Computed values

When a near-interface hydrogen interstitial in a-HfO₂/ML-MoS₂ (4.3 Å from interface 1 in a-HfO₂, coordinated by 1 Hf and 1 O in the +1 charge state and by 2 Hf in the -1 charge state) is calculated with HISS (remark: one site in one model; one charge is only metastable; the same calculation in HSE06 missed its lab check), the energy separation from the monolayer MoS₂ VBM up to the (+1/0) transition level is 5.08 eV.
When interstitial H near the interface of h-BN on monolayer MoS2 (3.6 Å into the h-BN from interface 2, bonded to 1 N at charge +1, bonded to 2 B at charge -1) is calculated with HISS (remark: one site in one model; one charge is only metastable; includes a wider rearrangement of the stack; not converged with the cell's size; the same calculation in HSE06 missed its lab check), the energy separation from the monolayer MoS₂ VBM up to the (+1/0) transition level is 3.61 eV and the energy separation from the monolayer MoS₂ VBM up to the (+1/-1) transition level is 2.87 eV.
We ran HISS on an S vacancy with added 2 F near the interface of amorphous SiO2 on monolayer MoS2 (distance to interface 1 = 1.5 Å, in 1L-MoS₂) (remark: one site in one model; one charge is only metastable; the defect moves or rebonds away from this site; includes a wider rearrangement of the stack; the same calculation in HSE06 missed its lab check) and found that its energy separation from the monolayer MoS₂ VBM up to the (-1/-2) transition level is 2.26 eV.
When an O dangling bond (backed by two Al) near the interface of amorphous Al2O3 on monolayer MoS2 (2.0 Å into the amorphous Al2O3 from interface 2) is calculated with HISS (remark: one site in one model; the same calculation in HSE06 missed its lab check), the energy separation from the monolayer MoS₂ VBM up to the (0/-1) transition level is 0.56 eV.